Q: What does r²SCAN+SOC give for the (001) facet of Y2GeSb (space group Cmcm, orthorhombic) (8.2-Å-thick slab)?
A: The surface energy is 1.1 J/m2.

Q: What does PET-OMat-S (machine-learned potential) give for MnFe2CoNi2 (space group P4mm, tetragonal)?
A: The volume is 11 Å³/atom.

Q: What does r2SCAN give for Cs at the Ba position in BaAg3In4 (space group P4/mmm, tetragonal) (sublattice concentration 1/4)?
A: The lattice constant a is 4.773 Å, the lattice constant c is 9.191 Å, the mean distance from the doped site to its 16 nearest neighbours is 3.768 Å and the change in volume per atom is 1.228 %.

Q: What does HSE06 give for the (11-20) facet of Cd4ZnSSe4 (space group R3m, rhombohedral) (4.2-Å-thick slab)?
A: The mean distance to the nearest neighbour is 2.487 Å, the distance between the film's outermost nuclei is 2.680 Å and the shortest distance between two atoms is 2.382 Å.

Q: What does HSE06 give for MgPt2Al (space group P4/mmm, tetragonal)?
A: The theoretical band gap is 0.0 eV.

Task: estimate the PBEsol result for VW3N4 (space group Imm2, orthorhombic).
Answer: lowest optical phonon at the zone centre (negative if imaginary) 131.5 cm⁻¹

Q: What does r2SCAN give for a neutral Au-on-P antisite in SrAuP (space group Pmmm) (24-atom cell)?
A: The mean outward shift of the defect site's first shell of neighbours is 0.189 Å and the largest shift of a host atom is 0.209 Å.

Q: What does HSE06 give for Pb substituting for Bi in PtPdAuBi (space group F-43m) (1 in 8)?
A: The substitution energy is -0.2 eV.

Q: What does r2SCAN give for the (001) surface of InNbO4 (space group P2/c) (5.1 Å film) (remark: doubtful: it includes the strain energy of another functional's geometry)?
A: The surface energy is 1.3 J/m2.

Task: estimate the r2SCAN result for Li2TlICl2 (space group I-42m, tetragonal).
Answer: hole mass (harmonic mean over directions) 1.191 m_e and energy of mixing from Li2TlI3 and Li2TlCl3 in the P-4m2 structure 1.647 meV/atom

Q: What does TM give for TaIrSi (space group Pnma, orthorhombic)?
A: The density of states within about 0.4 eV of the Fermi level is 0.306 states/eV per atom.

Q: What does vdW-DF give for S at the F position (site 2 of 3) in Ba2F5 (space group Ibam, orthorhombic) (sublattice concentration 1/20) (remark: doubtful: the average over energy may be far from the value at the Fermi level itself, and can even change the other way)?
A: The density of states within about 0.4 eV of the Fermi level is 0.254 states/eV per atom.